amorphous Al2O3 with 7.2 F per nm², surface Al atom (bonded to F and 3 O, and to F of the adsorbate; 3.5 Å below the adsorbate-free surface's top heavy atom) beside reacted MoF6 (turned into F6MoO (with O from the slab, on Al)), coverage 0.90 per nm² by HSE06 ΔSCF on r2SCAN+rVV10 geometries (remark: its lab check passed, but had no case like this; one small patch, and a learned potential made the glass; the surface is metastable, as it has a lower form; other products may be lower) → Al 2p3/2 BE shift from the substrate signal 0.30 eV
clean RuAl(110) surface, surface Al atom (bonded to 6 Ru and 4 Al, and to O of the adsorbate; 0.2 Å below the adsorbate-free surface's top heavy atom) beside intact adsorbed WOCl4, at a coverage of 1.00/nm² by PBEsol ΔSCF on r2SCAN+rVV10 geometries (remark: its lab check passed, but had no case like this; at best metastable, as a reacted form is lower) → Al 2p3/2 BE shift from the substrate signal 0.41 eV